Q: What does r²SCAN-D4//ωB97X-D3(BJ) give for the CF2ClCFCl + F⁻ channel of DEA to gaseous CF2ClCF2Cl (parent molecule: 1,2-dichlorotetrafluoroethane) (remark: not checked against measurements)?
A: The reaction threshold energy from thermochemistry at 0 K is 1.48 eV.

Task: estimate the B2GP-PLYP-D3(BJ)//ωB97X-D3(BJ) result for the gas-phase dissociative ionization e⁻ + BMe2(NEt2) → BMe(NEt2)⁺ + CH3 + 2 e⁻ (remark: not checked against measurements).
Answer: reaction threshold energy from thermochemistry at 0 K 9.63 eV

Q: What does PBE0-D3(BJ)//ωB97X-D3(BJ) give for the gas-phase DEA channel BCl2(PH3) + e⁻ → BCl2⁻ + PH3 (remark: not checked against measurements)?
A: The reaction threshold energy from thermochemistry at 0 K is -0.14 eV.

Q: What does ωB97M-V//ωB97X-D3(BJ) give for the gas-phase dissociative electron attachment e⁻ + Si(allyl)Me3 → SiMe3⁻ + allyl (remark: not checked against measurements)?
A: The reaction threshold energy from thermochemistry at 0 K is 2.42 eV.

Q: What does B2GP-PLYP-D3(BJ)//ωB97X-D3(BJ) give for ion-pair production in the gas phase (e + PF4 → PF3⁺ + F⁻ + e) (remark: not checked against measurements)?
A: The reaction threshold energy from thermochemistry at 0 K is 10.25 eV.

Q: What does PBE0-D3(BJ)//ωB97X-D3(BJ) give for the gas-phase dissociative electron attachment e⁻ + Ni(allyl)2 → Ni(allyl)⁻ + allyl (remark: not checked against measurements)?
A: The reaction threshold energy from thermochemistry at 0 K is 2.57 eV.

Q: What does ωB97M-V//ωB97X-D3(BJ) give for the gas-phase dissociative electron attachment e⁻ + GeMe(NH2)3 → Ge(NH2)3 + CH3⁻ (remark: not checked against measurements)?
A: The reaction threshold energy from thermochemistry at 0 K is 3.28 eV.

Task: estimate the B2GP-PLYP-D3(BJ)//ωB97X-D3(BJ) result for the gas-phase dissociative ionization e⁻ + Ni(NMe2) → Ni⁺ + NMe2 + 2 e⁻ (remark: not checked against measurements; the double hybrid and the other functionals disagree; spin-contaminated; an electronic state is unsure).
Answer: reaction threshold energy from thermochemistry at 0 K 8.97 eV

Task: estimate the B2GP-PLYP-D3(BJ)//ωB97X-D3(BJ) result for the gas-phase dissociative electron attachment e⁻ + Nb(NMe2)4 → Nb(NMe2)3⁻ + NMe2 (remark: not checked against measurements; a ground state's spin is unsure).
Answer: reaction threshold energy from thermochemistry at 0 K 3.57 eV

Q: What does r²SCAN-D4//ωB97X-D3(BJ) give for the gas-phase dissociative ionization e⁻ + NbI5 → NbI4 + I⁺ + 2 e⁻ (remark: not checked against measurements; includes a large, rough spin-orbit shift)?
A: The reaction threshold energy from thermochemistry at 0 K is 11.84 eV.

Q: What does PBE0-D3(BJ)//ωB97X-D3(BJ) give for the gas-phase ion-pair formation e⁻ + RuCl2(NH2) → RuCl2⁻ + NH2⁺ + e⁻ (remark: not checked against measurements)?
A: The reaction threshold energy from thermochemistry at 0 K is 10.79 eV.

Task: estimate the r²SCAN-D4//ωB97X-D3(BJ) result for the gas-phase DEA channel B(CF3)2 + e⁻ → B(CF3) + CF3⁻ (remark: not checked against measurements).
Answer: reaction threshold energy from thermochemistry at 0 K 2.05 eV

Task: estimate the ωB97M-V//ωB97X-D3(BJ) result for the gas-phase DEA channel LaI2(OH) + e⁻ → LaI2 + OH⁻ (remark: not checked against measurements).
Answer: reaction threshold energy from thermochemistry at 0 K 3.95 eV

Task: estimate the PBE0-D3(BJ)//ωB97X-D3(BJ) result for the gas-phase dissociative electron attachment e⁻ + SiMe2F → SiMe2 + F⁻ (remark: not checked against measurements).
Answer: reaction threshold energy from thermochemistry at 0 K 2.32 eV

Q: What does B2GP-PLYP-D3(BJ)//ωB97X-D3(BJ) give for ion-pair production in the gas phase (e + VCl3I → VCl2I⁺ + Cl⁻ + e) (remark: not checked against measurements)?
A: The reaction threshold energy from thermochemistry at 0 K is 8.39 eV.

Task: estimate the CCSD(T)//ωB97X-D3(BJ) result for the gas-phase dissociative ionization e⁻ + GaMe2(GeH3) → GaMe(GeH3)⁺ + CH3 + 2 e⁻ (remark: not checked against measurements).
Answer: reaction threshold energy from thermochemistry at 0 K 9.23 eV